C14NaO10Ta3Ti17 (P-3m1) by DFT (r2SCAN) => weighted surface energy of the Wulff shape 0.53 J/m^2, percentage of total facet area from the dominant form in the equilibrium morphology 73 %, equilibrium morphology flatness 6.04, elongation of the Wulff polyhedron 1, ECS sphericity 0.55, nanoparticle formation energy (size 5 nm) -1.652 eV/atom
B2CaHg3Pt6 (P6/mmm), face: (0 0 1) by DFT (r2SCAN) => weighted surface energy of the Wulff shape 1.17 J/m^2, equilibrium morphology flatness 1.08, elongation of the Wulff polyhedron 1, ECS sphericity 0.97, nanoparticle formation energy (size 5 nm) -0.337 eV/atom, contribution of {0001} to the surface area of the equilibrium crystal shape (ECS) 18 %